Computed values

Calculations on the reaction Pt(CH3)3(Cp)* → Pt(CH3)2(Cp)* + CH3* on Si-terminated PtSi(011) (axes b < a < c) precovered with 15.8 Si per nm² (1.58 nm² cell) with optB88-vdW//rev-vdW-DF2 (remark: the same calculation in rev-vdW-DF2 missed its lab check on clean surfaces' barriers; the surface itself rearranges; the search may have missed a lower arrangement of the layer; it binds differently on the clean surface) yield a transition-state energy relative to that on the clean surface, both referenced to the gas phase of 0.63 eV.
Calculations on β-Si3N4(0001) with 6.0 OH and 6.0 NH per nm², after adsorbing 0.7 HF per nm² (1.50 nm² cell) with rev-vdW-DF2//r²SCAN+rVV10 (remark: the starting surface has a lower form) yield a vacuum level shift relative to the unmodified surface, referenced to the electrostatic potential deep in the slab of -0.65 eV.
With r²SCAN-D4/SMD//B3LYP-D4, we obtain for the conversion of H2O2 and SiH2(OH)(SiH3) to H2O and SiH(OH)2(SiH3) in an aqueous medium (undissociated molecules at 1 mol/L in pure water, no explicit solvent) (remark: checked against only a few measurements) a G(products) − G(reactants) at 25 °C of -431.9 kJ/mol.
Calculations on an O atom (neighbours Ga at 1.92 Å (which has 5 O), Zn at 1.97 Å (3 O), In at 2.30 Å (5 O), In at 2.37 Å (6 O); 3.67 Å from the defect) at an O vacancy (charge +2; the missing O was bonded to 1 In, 1 Ga and 1 Zn; nearest metals Zn at 2.3 Å, Zn at 2.8 Å, Ga at 3.0 Å, Ga at 3.0 Å and In at 3.2 Å) in non-crystalline InGaZnO4 formed by cooling at 3 kelvin per picosecond (1 eV broadening, energy scale calibrated to ZnO's measured peak) with r²SCAN with half a core hole (remark: such values missed their lab check; a learned potential made the glass) yield a rising-edge energy at 0.25 Mb in the O K-edge absorption spectrum of 532.00 eV, a centroid energy of the O K-edge absorption spectrum between 528 and 548 eV of 538.40 eV, an O K-edge XAS peak position (1st of 3 peaks) of 534.6 eV, an O K-edge absorption peak energy (2nd of 3 peaks) of 537.4 eV and an O K-edge XAS peak energy E_peak (3rd of 3) of 545.0 eV.
With HISS, we obtain for N on O's site in amorphous Ga-Zn oxide (Ga:Zn = 2:1) (at an O site originally bonded to Ga at 1.80 Å, Ga at 1.84 Å, Zn at 2.13 Å, Fermi level at the conduction band minimum, against ½N2 and ½O2) (remark: a learned potential made the glass; not checked against measurements, and a related check on crystals missed; a single hole may be bound too weakly; one site in one model; includes a lasting rearrangement of the glass) an E_f (q = 0) of 4.33 eV.
With LAK on r²SCAN geometries, we obtain for BAs:O (F-43m, N_O = 5.7×10²⁰ cm⁻³, 1.56% of As sites) (periodic array of neutral dopants, at the undoped r2SCAN lattice, site symmetry mm2, no spin-orbit coupling) (remark: not checked against measurements) a calculated undoped host band gap of 1.719 eV.
With r²SCAN + T-matrix, we obtain for Fe on In's site in zinc-blende InAs in F-43m (neutral, 5 unpaired electrons) (remark: not checked against measurements; leaves out scattering by the defect's spin or reorientation; the host's gap nearly or wholly closes in this functional) a ν_res, lowest resonant scattering frequency of phonons, sharp or broad, from phase shifts of 1.9 THz.
With LAK on r²SCAN geometries, we obtain for an In atom (bonded to 5 O; 3.97 Å from the defect) at interstitial H (charge -1; as H on metal; nearest metals Zn at 1.7 Å, Zn at 1.8 Å, Zn at 2.8 Å, Zn at 3.1 Å and In at 3.5 Å) in amorphous In-Zn-O with In:Zn = 1:1 (remark: such values missed their lab check, which had only other elements; a learned potential made the glass; usually not the lowest form at this charge) a C_Q (e²qQ/h) of ¹¹⁵In of 286 MHz.
With optB86b-vdW on r²SCAN geometries, we obtain for dissolved La in nickel monoaluminide in Pm-3m, No. 221 (rich limits set by the pure elements or spontaneous vacancies, ignoring other compounds) (remark: the same calculation in r2SCAN missed its lab check; may not be converged with the cell's size; this route is in doubt) an equilibrium E_a for Ni-vacancy-assisted diffusion from the ground-state site, Ni-rich of 5.63 eV and an activation energy for Ni-vacancy-mediated diffusion at equilibrium under Al-rich conditions, referenced to the most stable site of 2.43 eV.
With r2SCAN, we obtain for Pd at the Σ11 (332)[1-10] symmetric tilt grain boundary in bcc Mo (substituting for Mo 0.7 Å from the boundary plane, one solute atom per 0.93 nm²) (remark: this method missed its lab check) a segregation energy relative to a substitutional site in bulk Mo (negative = favorable segregation) of -1.49 eV.
Calculations on a Mg atom (bonded to 7 C, and to N of the surface) of intact adsorbed MgCp2 on bare cubic TaN(100), distorted (coverage 0.65 per nm²) with PBEsol ΔSCF on r²SCAN+rVV10 geometries (remark: its lab check passed, but had no case like this; the thin slab distorts; the surface is metastable, as it has a lower form; partly dissociated, with a bond stretched by over 18%; the slab is probably too thin, so it may be 0.4 eV off; its calibration, in a metal, may not carry over) yield a Mg 2p3/2 binding energy (referenced to the Fermi level, calibrated to one measured line) of 51.18 eV.
Calculations on the aqueous [Ta(C6H10NO4)(OH)2(H2O)] complex (distorted pentagonal bipyramidal, singlet, ligand bound by 2 alcohol O, 1 amine N and 1 carboxyl O; ligand, in any protonation state: bicinate) with ωB97M-V/SMD//B3LYP-D4 with no outer waters yield a Ta–OH2 Wiberg bond index of 0.31.
Calculations on initially bare Ir(100), after adsorbing 13.6 F per nm² (1.18 nm² cell) with r²SCAN+rVV10 (remark: from a provisional projection) yield an average ICOHP of the F-Ir bonds for added F coordinated to 1 Ir of -4.60 eV and a mean F-Ir bond order (ICOBI) for added F bonded to 1 Ir of 0.52.
Calculations on the splitting of AlH(CH3)2* into AlH(CH3)* and CH3* on the aluminum-terminated (100) face of RuAl already carrying 22.3 adsorbed ruthenium atoms per square nanometer (1.07 nm² cell) with r²SCAN+rVV10//rev-vdW-DF2 (remark: this method puts whole depositions too far uphill; a bond is so stretched that an adsorbate may be little more than its pieces; the program warned about an electronic state; an adsorbed state may be short-lived; it may split as it lands; the surface itself rearranges; the layer rearranges into a lower form than its reference; the layer has a lower arrangement that the search missed; the layer is metastable) yield a ΔE of reaction with adsorbates at infinite separation of -0.38 eV.
Calculations on the reaction La-O + H2O → La-OH + H-O of one molecule with one La-O bond in amorphous La2O3 (at one 2.34 Å bond picked as typical, with the attacked La bonded to 7 O, and the leaving O to 4 La at angles of 96°, 102° and 102° to the bond, with the molecule beside it, before it reacts) with r²SCAN+rVV10 (remark: a learned potential made the glass; other bonds change too) yield a net Bader charge of the lanthanum atom under attack of 2.09 e, a Bader charge on the leaving O atom of -1.37 e, a net Bader charge on the reacting molecule's O of -1.34 e and a Bader effective charge of the H atom that undergoes transfer of 0.62 e.
Calculations on the reaction Zr(CH3)2Cp2* → Zr(cyclo[CCHCHCHCH])(CH3)2(Cp)* + H* on Si-terminated ZrSi2(021) (axes c < a < b) with optB88-vdW//rev-vdW-DF2 (remark: this method puts whole depositions too far uphill) yield a ΔE of reaction with adsorbates at infinite separation of -0.67 eV.
Calculations on an O atom (neighbours Ga at 1.86 Å (which has 4 O), Ga at 1.96 Å (5 O), In at 2.24 Å (6 O), Ga at 2.33 Å (5 O)) in amorphous indium gallium zinc oxide with an atomic ratio of In:Ga:Zn = 2:1:3 (defect-free, quenched sample 1, 1 eV broadening, energy scale calibrated to ZnO's measured peak) with r²SCAN with a full core hole (remark: not checked against measurements; a learned potential made the glass) yield a peak absorption cross section at the oxygen K edge (1st peak out of 2) of 1.34 Mb and a peak absorption cross section at the oxygen K edge (2nd peak out of 2) of 0.67 Mb.
With PBEsol on r²SCAN geometries, we obtain for Pt on the Mo site (Pt_Mo) in molybdenum phosphide in P-6m2, No. 187 (rich limits set by the pure elements or spontaneous vacancies, ignoring other compounds) (remark: not checked against measurements) a solution energy of Pt under Mo-rich conditions, relative to bulk Pt of 2.15 eV and a solution energy of Pt under P-rich conditions, relative to bulk Pt of 0.62 eV.
With r2SCAN, we obtain for As diffusion along the Σ5 (210)[001] symmetric tilt grain boundary in fcc Rh (remark: this method missed its lab check) an E_m(As_Rh–V_Rh) along [001] of 0.88 eV, an E_m(As_Rh–V_Rh) along [1-20] of 1.65 eV, an activation energy for migration of the As interstitial or interstitialcy along [001] of 0.99 eV and an activation energy for migration of the As interstitial or interstitialcy along [1-20] of 1.61 eV.
Calculations on a defect pair of Zn on the Ga site and the O vacancy (Zn_Ga–V_O) in beta-gallium oxide (in its lowest form at each charge) with r2SCAN (remark: not checked against measurements) yield a lowest principal value of the defect elastic dipole, q = -1, Fermi energy at the valence-band maximum (expansion positive) of -6.4 eV, an intermediate principal value of the elastic dipole tensor (positive = expansive) for charge state -1, Fermi level at the VBM of 1.4 eV and a largest principal value of the elastic dipole tensor in charge state -1 with the Fermi level at the VBM (positive for lattice expansion) of 2.7 eV.
With LAK on r²SCAN geometries, we obtain for an In atom (neighbours O at 2.01, 2.04, 2.08, 2.22 and 2.34 Å; nearest metal In at 3.23 Å; 3.64 Å from the defect) at an O vacancy (charge +2; the missing O was bonded to 4 In and 1 Zn; nearest metals Zn at 2.3 Å, In at 2.4 Å, In at 2.4 Å, In at 2.5 Å and In at 2.8 Å) in amorphous In-Zn-O with In:Zn = 2:1 (remark: such values missed their lab check, which had only other elements; a learned potential made the glass; includes a lasting rearrangement of the glass) a C_Q (e²qQ/h) of ¹¹⁵In of 225 MHz and a quadrupole asymmetry parameter η of 0.81.
Calculations on an oxygen–silicon divacancy (V_O–V_Si) in zircon-type ZrSiO4 (charge -1, spin 1/2, about C1 symmetry, nucleus: Si with 4 O at 1.62 to 1.63 Å, 5.49 Å from the atom with the most spin) with HSE06 (remark: this charge is never the stable one) yield an atomic spin population (Voronoi partitioning) of 0.000 electrons.
With r2SCAN, we obtain for P-4m2 InAlP2 with 6.8×10²⁰ Zn atoms/cm³ occupying 6.25% of the In positions (ordered alloy, periodic array of neutral dopants, at the undoped r2SCAN lattice) (remark: not checked against measurements) a mean linear strain ε_lin if the fixed-cell constraint were released of -0.253 %, a stress-free strain along c of 0.014 %, a lattice strain perpendicular to the c axis upon cell relaxation of -0.386 %, a relative change in lattice parameter per unit dopant concentration of -3.71 Å^3 and a calculated E_g(strained) − E_g(unstrained) for the dopant-induced lattice strain alone of -0.027 eV.
Calculations on adsorbed Al(C2H5)Br2 on the Al-terminated ZrAl3(110) slab in the D0₂₃ structure with rev-vdW-DF2 yield a ΔE_ZPE,ads of -0.01 eV, a net QTAIM charge on the adsorbate of -1.09 e, a ΔWF on adsorption, 1.47 nm² per adsorbate of 0.26 eV and an ω_max of the adsorbate (harmonic) of 2966 1/cm.